Calculated properties

## ordered GaP₀.₈As₀.₂ (Imm2, No. 44)
PBEsol+D3(BJ) results
calculated band gap: 1.33 eV
observed: GaP0.8As0.2 (alloy, F-43m): band gap = 2.06 eV (polycrystal, indirect, photovoltaic and luminescence)

## CaIrSn (P4/nmm, No. 129)
HSE06 results
mean atomic volume: 23.1 A^3/atom